Computed values

When W2Co3Cu3 (space group R32) is calculated with LAK, the density of states within about 0.4 eV of the Fermi energy is 0.600 states/eV per atom.

When a neutral Se-on-Te antisite in TiPtSe3Te (space group P3m1) (24-atom cell, from the pure elements) is calculated with HSE06+D3(BJ) (remark: doubtful: it includes the strain energy of another functional's geometry), the formation energy is -0.11 eV.